Computed values

Compound; Symmetry; Method; Atomic volume [Å3/atom]
tetragonal NaAcTiO4; P4/nmm, No. 129; r²SCAN; 13.8
orthorhombic Y3Sc5; Pmm2, No. 25; r²SCAN; 28.1